Calculated properties

In<sub>4</sub>Ga<sub>2</sub>P<sub>3</sub>Sb<sub>3</sub> (space group Pmm2) by PET-MAD-S 1.6 (machine-learned potential) => cell volume per atom 28.0 A^3/atom